First-principles data

Task: estimate the HSE06 result for the (010) Al4 Cu1 Pd1 Y2 surface (No. 38) (d_slab = 4.2 Å).
Answer: vacuum work function 3.7 eV

Task: estimate the vdW-DF2 result for the neutral point defect Pd(Co) in Co1 Ni1 Pd1 Si6 (No. 156) (36 atoms per supercell, pure elements as reference) (remark: doubtful: it includes the strain energy of another functional's geometry).
Answer: E_form 2.5 eV

Q: What does MS0 give for the (11-20) Mg2 S1 Te4 Zn3 surface (No. 160) (d_slab = 6.4 Å) (remark: doubtful: it includes the strain energy of another functional's geometry)?
A: The E_surf is 0.4 J/m2.

Q: What does PBEsol+DMFT give for Co2B2O5 (P-1)?
A: The largest long-lived d-shell local moment in the paramagnetic state is 2.896 μB and the maximum equal-time d-shell moment is 2.914 μB.

Task: estimate the HSE12s result for Mg6 S5 Se1 (No. 12).
Answer: calculated smallest direct gap 3.683 eV and harmonic mean of the directional hole effective masses 0.477 m_e

Task: estimate the HSE06 result for a neutral La vacancy (7-fold site) in La2NiS (Cmcm) (32-atom cell, from the pure elements) (remark: doubtful: it includes the strain energy of another functional's geometry).
Answer: E_form 2.9 eV

Task: estimate the PBEsol result for a neutral Al vacancy in Ti3Pd4Al (Pmma) (32-atom cell).
Answer: average DOS within approximately ±0.4 eV of the Fermi level 0.983 states/eV per atom, spin polarisation of the electronic states near the Fermi level 2.66 %, net spin magnetic moment per cell 1.95 μB and highest spin moment of any atom 0.374 μB

Task: estimate the HSE06 result for HfZr4Zn5 (P4/mmm).
Answer: average DOS within approximately ±0.4 eV of the Fermi level 0.300 states/eV per atom

Q: What does MACE-MPA-0 (machine-learned potential) give for the (010) Fe1 Ge1 Ta1 surface (No. 62) (d_slab = 5.7 Å)?
A: The E_surf is 2.3 J/m2.

Task: estimate the PET-MAD-S 1.6 (machine-learned potential) result for the (010) surface of K2Li2HfSe4 (C2/m) (8.0 Å film).
Answer: E_surf 0.5 J/m2

Q: What does r²SCAN+D3(BJ)-ATM+SOC give for Sn substituting for In (site 2 of 3) in In3PAs2 (P21) (1 in 12) (remark: doubtful: it includes the strain energy of another functional's geometry)?
A: The substitution energy E_sub is 1.2 eV.

Task: estimate the HISS result for the (110) Ni2 W1 surface (No. 71) (d_slab = 8.5 Å).
Answer: calculated energy gap 0.0 eV

Q: What does HSE06 give for the (101) Mn2 Ta3 W1 surface (No. 123) (d_slab = 11.7 Å) (remark: doubtful: it includes the strain energy of another functional's geometry)?
A: The E_surf is 2.4 J/m2.

Q: What does r²SCAN+D3(BJ)-ATM give for the (001) Ag2 Cl1 F2 surface (No. 70) (d_slab = 4.7 Å)?
A: The E_surf is 0.4 J/m2.

Q: What does r2SCAN give for the neutral point defect Sc(Ni) in Cu2 Ni1 Sc3 (No. 65) (24 atoms per supercell, pure elements as reference)?
A: The E_form is 2.2 eV.

Q: What does optB86b-vdW give for the neutral point defect B(i) in Hf2 Ir1 O8 W1 (No. 65) (24 atoms per supercell, pure elements as reference) (remark: doubtful: it includes the strain energy of another functional's geometry)?
A: The E_form is 0.5 eV.